Computed values

Task: estimate the HSE06 hybrid DFT result for the (11-20) surface of Zr2Ni4ZnAl in P-3m1 (10.1 Å film).
Answer: density of states within about 0.2 eV of the Fermi level 0.497 states/eV per atom

Q: What does N12 give for a neutral S vacancy (V_S) (next to 2 Nb and 1 Ni) in NiNb2S6 in C2/m, No. 12 (27-atom cell, from the pure elements) (remark: doubtful: it includes the strain energy of another functional's geometry)?
A: The defect formation energy is 2.04 eV.

Q: What does optPBE-vdW give for a SrZnGa2(0 0 1) slab in Cmcm, No. 63 (6.7 Å film)?
A: The work function is 2.80 eV.

Task: estimate the r2SCAN meta-GGA result for a MoCo2Pt(1 0 0) slab in I-4m2, No. 119 (3.7 Å film) (remark: doubtful: the run may have ended in a false, metastable or unconverged electronic or spin state).
Answer: density of states within about 0.2 eV of the Fermi level 1.007 states/eV per atom and spin polarisation near the Fermi level -29.61 %